Calculated properties

S at the (11-22)[1-100] symmetric tilt grain boundary in hcp Ru (1.06 solute atoms/nm²) was studied in RPBE (remark: the same calculation in r2SCAN missed its lab check), where its solute segregation energy from its most stable site in bulk Ru to the most favourable segregation site (negative for exothermic segregation) equals -0.82 eV.